Computed values

compound  space group  system  theory  remark  electron effective mass [mₑ]
ZrSSe  Pmn21  sheet, 2 layers  rVV10  -  0.72
YSnSbO6  P-31m  -  DFT (PBEsol)  -  0.45
tungstenite (WS₂)  No. 194  two-dimensional crystal, 4-layer slab  r2SCAN+rVV10  -  0.57
AuHgS  C2/m  -  DFT (LDA)  -  0.23
Sb₂SnSe₅  No. 1  -  r2SCAN+D3(BJ)  -  0.74
Ga8S8TeSe3  Pmm2  -  DFT (PBEsol)  -  0.43
GaAlSeS  No. 156  -  r2SCAN+D3(BJ)  -  0.53
ZrBrCl  No. 11  two-dimensional crystal, 1 ML  rVV10  doubtful  0.57
Pb₂Sn₄Zn₂SeS₇  No. 1  -  DFT (PBEsol)  -  0.27
Ga₄Se₃S  No. 12  -  HISS+SOC  doubtful  0.46
Al₃GaSbAs₃  No. 160  -  DFT (LDA)  -  0.11
ZnCdMnNbO₆  No. 1  -  DFT (PBEsol)  doubtful  1.02
RbNa₂AsCl₆  No. 148  -  DFT (PBEsol)  doubtful  1.30
AsSe₂  No. 12  two-dimensional crystal, 1 ML  vdW-DF2  -  0.38
K₃CrH₆  No. 225  -  HLE16  -  0.84
Ba4Bi2S  I4/mmm  -  DFT (r2SCAN)  -  0.30
Hf₂ZrNi₃PdAs₄  No. 8  -  r2SCAN+rVV10  -  0.62
Nb₃VO₁₀  No. 6  -  DFT (LDA)  doubtful  1.13
BaSrInGaO₅  No. 8  -  DFT (PBEsol)  -  0.28
Ge₅S₂Se₂Te  No. 8  -  HISS+SOC  -  0.15
AgCd2AlSe4  I-42m  -  DFT (PBEsol)  -  0.09
LaBi3In4O12  Pm  -  DFT (r2SCAN)  -  0.99
Hg₂Zn₃S₄Se  No. 8  -  DFT (PBEsol)  -  0.08
Mg₂CdHgTe₃Se  No. 1  -  DFT (PBEsol)  -  0.11
NiCO₅  No. 1  -  hybrid DFT (HSE06)  doubtful: the run may have ended in a false, metastable or unconverged electronic or spin state  5.36
Cd₂Si₂As₃P  No. 5  -  DFT (PBEsol)  -  0.08
MgAg₂TiS₄  No. 82  -  BEEF-vdW  doubtful  1.17
CsRbCa₂H₆  No. 225  -  DFT (LDA)  -  0.44
Cs₅CuAs₂  No. 166  -  BEEF-vdW  -  0.23
Pb₃Sn₂S₃Se₂  No. 107  -  r2SCAN+rVV10  doubtful: the gap is so narrow that the bands may be inverted  0.29
Rb3KNa2Li2Te4  Fmm2  -  hybrid DFT (HSE06)  -  0.24
Al₅InN₅As  No. 8  -  DFT (r2SCAN)  -  0.25